DFT results

[optB88-vdW//rev-vdW-DF2] bond scission of adsorbed CCHCH₂CCCH₂CH₂CHO that gives CCHCH₂CCCH₂CH₂CO* and H* on ruthenium (0001) (remark: not checked against measurements): ΔE of reaction with adsorbates at infinite separation = -0.44 eV
[optB88-vdW//r2SCAN+rVV10] bare TiN(100), reaction [CH3O]* + Ru(tmm)(CO)3 → [CH3O]Ru(tmm)(CO)2* + CO (Ru(tmm)(CO)3 = tricarbonyl(trimethylenemethane)ruthenium) at a full inhibitor layer of trimethoxy(propyl)silane (bound by Si(nPr)(OMe)3 → SiC5H13O2* + CH3O*; 1.7 per nm²), less one molecule per cell,, 1.78 nm² cell (remark: not checked against measurements): energy change of reaction from isolated reactants to adsorbed products = 0.01 eV, overall energy change of reaction from isolated reactants to isolated products = 0.33 eV
[RPBE//rev-vdW-DF2] H atom transfer from adsorbed CH₃OH to the Al-terminated θ-CuAl₂(001) surface, leaving CH₂OH* (remark: not checked against measurements): ΔE of reaction with adsorbates at infinite separation = 0.38 eV
[r2SCAN+rVV10] H-terminated Ge(001)-(2×1) except at the reaction site, reaction GeH3* → GeH* + H2(g) (elimination from an adsorbed fragment; the group's H leaves with one of its own H atoms) at the two atoms of one dimer (Ge-GeH3 and Ge-H), surface cell area 2.56 nm² (remark: not checked against measurements; the surface rearranged as it relaxed): energy of reaction to the separated products = 1.32 eV, energy change of reaction up to the adsorbed products = 1.36 eV, desorption energy of the volatile product = -0.04 eV
[HSE06-D3(BJ)//r2SCAN+rVV10] hydroxylated α-Al₂O₃(0001) with 15.3 bridging OH/nm², reaction O-AlMe(OiPr)* + O3 → O-Al(OiPr)(OOOMe)* (oxidant's insertion; following O-H* + AlMe2(OiPr) → O-AlMe(OiPr)* + CH4; the grafted Al is bonded to one O and one OH of the surface), surface cell area 1.37 nm² (remark: not checked against measurements): reaction energy ΔE, separated reactants → product = -3.51 eV, reaction energy relative to the separated reactants, product at the best site found = -3.61 eV
[optB88-vdW//rev-vdW-DF2] reaction of adsorbed cyclo[CCH₂CH₂CHCHCH₂CH₂CH] with adsorbed O to adsorbed cyclo[CCH₂CH₂CHCHCHCH₂CH] and OH on Rh(211) (remark: not checked against measurements): ΔE of reaction with adsorbates at infinite separation = -0.43 eV
[RPBE//rev-vdW-DF2] the reaction BN* → B* + N* on Si-terminated NiSi2(111) (remark: not checked against measurements): ΔE of reaction with adsorbates at infinite separation = 1.90 eV
[r2SCAN+rVV10//rev-vdW-DF2] the reaction CH3C(CH3)(O)NC(CH3)N* → CH3C(CH3)O* + CH3C(N)N* on Cu(111) (remark: not checked against measurements): ΔE of reaction with adsorbates at infinite separation = 0.98 eV